{"compound": "cubic Co", "space_group": "No. 225", "system": "C–vacancy complex, FM, C–Co CN = 5, incl. E_f(vacancy), μ_C from CH4 less the released H2", "method": "PBEsol on rescaled RPBE geometries", "remark": "not checked against measurements", "solution energy (without zero-point energy) [eV]": 3.38, "solution energy (with zero-point energy from RPBE) [eV]": 2.83}
{"compound": "reaction TiCpCl3* → Ti(cyclo[CCHCHCHCH])Cl3* + H* on Si-terminated C54-TiSi2(111) precovered with 8.8 Cl per nm²", "system": "A = 1.36 nm²", "method": "rev-vdW-DF2", "remark": "the barrier may be too high, as the path starts above the reactants' lowest state; the surface itself rearranges; counts from the reactant's rearranged layer; the top may be too high, as its layer is in a higher form than the reactant's; the search may have missed a lower arrangement of the layer; may include a further rebuilding of the surface", "C-H distance in the transition state (breaking bond) [Å]": 1.63, "magnitude of the transition state's imaginary frequency (rigid slab) [cm-1]": 900, "net Bader charge on the adsorbate in the transition state [e]": -0.67, "zero-point correction to the forward barrier [eV]": -0.19}